AlNb8 (No. 12) by TM => calculated band gap 0.0 eV
SbO2IF8 (No. 14), under 8 GPa by r2SCAN+D3(BJ) (remark: doubtful) => change in volume -18.78 %
RhRbCs3O4 (No. 8), +5.4% [010]/[100] shear strain by PET-OMat-S (machine-learned potential) => energy relative to the unstrained cell 1.386 meV/atom, shear stress 0.314 GPa
FeCo3Mn4 (No. 123) by DFT-r2SCAN (remark: doubtful) => elastic constant C13 116.0 GPa, elastic constant C33 254.9 GPa, elastic constant C44 127.2 GPa, largest spin moment on one atom 3.243 μB, orbital moment of the most magnetic element 0.008 μB, Poisson's ratio (Hill average) 0.243
hcp Mn (P63/mmc), at 10 GPa, started as hcp by DFT-PBEsol (remark: doubtful) => mean Fermi velocity 3.075 10⁵ m/s
Mo2S2SeTe, sheet, +1.6% biaxial strain in its plane by HSE12s (remark: doubtful) => electron affinity 4.5 eV
TaAgO3 (No. 12), under 3 GPa by DFT-r2SCAN => lattice constant a 10.21 Å, lattice constant b 3.790 Å, lattice constant c 6.829 Å, density 8.653 g/cm³, mean distance to the nearest neighbour 1.975 Å, shortest distance from Ta to its first shell of neighbours 1.828 Å; vs measured: TaAgO3 (perovskite type) at ambient pressure: density 9.244 g/cm³ (X-ray cell volume)
Ag2ScGaS4 (I-42m) by DFT-PBEsol => formation energy -0.8 eV per atom
NiYGe (No. 194) by PET-OMat-S (machine-learned potential) => lowest optical phonon at the zone centre (negative if imaginary) -31.35 cm⁻¹
ZnPdY2O6 (No. 148) by DFT-HSE06 => volume 12 Å³ per atom
MnTl2SiS4 (No. 121), in the Tl2MnSiSe4 lattice by HISS (remark: doubtful) => hole mass (harmonic mean over directions) 1.023 m_e
PtCo4Ti (No. 216) by vdW-DF-C09 => magnetic moment 0.9 μB per atom
AuAl8 (I4/mmm), +1.5% biaxial strain in the (100) plane by AM05 => volume 16 Å³ per atom
Co2Nb (No. 194) by DFT-PBEsol => density of states within about 0.4 eV of the Fermi level 1.459 states/eV per atom, spin polarisation near the Fermi level -6.14 %, largest spin moment on one atom 0.574 μB
Sc2C (No. 164) by DFT-PBEsol => reflectance at 589 nm 35.97 %, refractive index at 589 nm 2.598, refractive index at 193 nm 1.625, extinction coefficient at 193 nm 2.011
wurtzite-stannite ZnCu2GeSe4, in the Cu2ZnSiSe4 lattice by BEEF-vdW => median energy of the optical transitions 3.751 eV